KLi6BiO6 in R-3m, free carriers (electrons); HSE06 with spin–orbit coupling; peak thermoelectric power factor per relaxation time at 300 K 2.9 ×10¹⁰ W/(m K² s); peak thermoelectric power factor per relaxation time at 600 K 7.9 ×10¹⁰ W/(m K² s); peak thermoelectric power factor per relaxation time at 900 K 14 ×10¹⁰ W/(m K² s)
ZnSnP14 in Pnma; HSE06 hybrid DFT; intrinsic electron or hole concentration at 900 K 3.8e+15 cm^-3